Ag3Cu2NiSn2 (Amm2), -2.25% biaxial strain in the (010) plane by GGA-PBEsol -> density of states within about 0.2 eV of the Fermi energy 0.403 states/eV per atom, energy relative to the unstrained structure 6.550 meV/atom, average in-plane stress (tensile positive) -2.933 GPa
NbWSe4 (P-6m2), +3.6% biaxial strain in the (0001) plane by PBE+D3(BJ) -> density of states within about 0.2 eV of the Fermi energy 0.491 states/eV per atom, energy relative to the unstrained structure 32.27 meV/atom, average in-plane stress (tensile positive) 6.764 GPa
Ru4GeSi (P-6m2), on the lattice of Ni4GeSi by GGA-PBEsol -> density of states within about 0.2 eV of the Fermi energy 1.045 states/eV per atom
B2 nickel monoaluminide (Pm-3m) by GGA-PBEsol -> density of states within about 0.2 eV of the Fermi energy 0.412 states/eV per atom, ⟨vF⟩ 7.036 10⁵ m/s
B2 RuSc by DFT-LDA -> density of states within about 0.2 eV of the Fermi energy 0.852 states/eV per atom, ⟨vF⟩ 5.516 10⁵ m/s
Ag2AuI3 (P-3m1) by GGA-PBEsol (remark: doubtful) -> density of states within about 0.2 eV of the Fermi energy 0.229 states/eV per atom
WNbCSi (R3m) by DFT-LDA -> density of states within about 0.2 eV of the Fermi energy 0.793 states/eV per atom, ⟨vF⟩ 3.907 10⁵ m/s
FeS (Pnma) by r2SCAN meta-GGA -> density of states within about 0.2 eV of the Fermi energy 0.623 states/eV per atom
Au2CdInSn (P-6m2) by SCAN -> density of states within about 0.2 eV of the Fermi energy 0.320 states/eV per atom
RuSi2 (Fm-3m) by GGA-PBE -> density of states within about 0.2 eV of the Fermi energy 0.778 states/eV per atom, ⟨vF⟩ 5.408 10⁵ m/s
ZrCrN2 (P-3m1) by GGA-PBE (remark: not the ground state) -> density of states within about 0.2 eV of the Fermi energy 0.322 states/eV per atom, spin polarisation in the vicinity of the Fermi level 40.26 %, highest spin magnetic moment among all atomic sites 2.071 μ_B
Ti6GaSb (P-6m2), P = 7.5 GPa by SCAN -> density of states within about 0.2 eV of the Fermi energy 0.913 states/eV per atom
TiMo3N4 (P2/m) by r2SCAN meta-GGA -> density of states within about 0.2 eV of the Fermi energy 0.418 states/eV per atom
Ti2Pd3AlI2 (I-4m2) by DFT-LDA -> density of states within about 0.2 eV of the Fermi energy 0.918 states/eV per atom
hcp iron (P6_3/mmc), applied [1-100]–[11-20] shear of +2.25% by RPBE -> density of states within about 0.2 eV of the Fermi energy 1.325 states/eV per atom, ⟨vF⟩ 3.440 10⁵ m/s, energy relative to the unstrained structure 2.856 meV/atom, shear stress component 3.840 GPa
Mn3Pt3Ni2 (P4mm), on the lattice of Mn3Co3Ni2 by GGA-PBE -> density of states within about 0.2 eV of the Fermi energy 0.901 states/eV per atom